DFT results

[r²SCAN] Nb2MnCo3 in P63/mmc: total magnetic moment per atom = 0.00 Bohr magnetons per atom
[r2SCAN+rVV10] Ba2F5 in Ibam, orthorhombic: crystallographic density Dx = 5.27 g/cc, decomposition energy ΔEd (compound minus competing phases) = 9 meV/atom, cohesive energy per atom = 4.90 eV per atom, N(EF) = 0.13 per eV per atom
[r²SCAN] Ba3CaRu2O9 in P63/mmc: ΔEf = -2.38 eV per atom
[r²SCAN] Ti6NiC4 in Cmcm: total magnetic moment per atom = 0.00 Bohr magnetons per atom
[r²SCAN] HfZr3N in Pmn21, orthorhombic, neutral nitrogen-site vacancy (VN): net moment change per monovacancy (ΔM_vac) = 0.00 μB
[r2SCAN+rVV10] yellow TlI(010) surface (remark: about 0.3 eV more on a face of like energy): semi-local DFT electron affinity (EA) = 2.94 eV, depth of the valence band maximum below the vacuum level in semilocal DFT = 5.29 eV [expt.: TlI (Cmcm): electron affinity = 3 eV (p-type), ionisation energy = 5.6 eV (p-type)]
[PBEsol] ScPdGa in Pnma: crystallographic density Dx = 7.26 g/cc, decomposition energy ΔEd (compound minus competing phases) = -43 meV/atom, N(EF) = 0.48 per eV per atom
[r²SCAN] Tc3CoRu9(21-1) surface in Pm, monoclinic: surface energy γ = 2.69 J m⁻²